Calculated properties

Li2NiCoF6 (#146) was studied in r²SCAN+U, where its electron effective mass mn* (density of states) equals 46 m0, its 300 K effective density of conduction-band states NC equals 7.9e+21 cm⁻³, its E(next same-spin CB) − E(lowest CB) equals 1.01 eV, its absolute energy difference between the majority- and minority-spin conduction band edges equals 0.26 eV, its effective mass (holes) equals 15 m0 and its m*_DOS,h equals 16 m0.